Calculated properties

formula & system & theory & remark & result & lab value \\
\hline
β-TaNO & N-site Sb, 1 out of 16 & hybrid DFT (HSE06) & doubtful: the result may have an error that comes from the set-up or the analysis & mean distance from the doped site to its 4 nearest neighbours 2.547 Å & - \\
beta-Po(10-10) surface & 9.6-Å-thick slab & TASK & - & calculated band gap 0.0 eV & bulk Po (β, simple rhombohedral, R-3m): band gap = 0 eV (metallic, no gap) \\